Simulation summary

compound & space group & case & method & remark & VBM depth below vacuum [eV] \\
\hline
Pb1 Se2 Sn1 & #160 & 2D slab, 1L & N12 & doubtful & 5.45 \\